Simulation summary

Q: What does DFT-PBEsol give for magnesium as a solute on the (111) face of Cu in Fm-3m (unreconstructed (332) vicinal face, close-packed B ledges with triangular microfacets, 11.7 Å terraces, Mg(ad) in an hcp hollow on the terrace, one per 7.6 Å of ledge)?
A: The z − z(unrelaxed terrace) is 1.98 Å and the shortest magnesium-copper distance is 2.52 Å.